First-principles data

NaLiNbO₂ (P3m1), at 10 GPa | PBE | volume per atom 11.4 A^3/atom
AuAlSe₂ (P6₃/mmc) | PBEsol+D3 | volume per atom 22.1 A^3/atom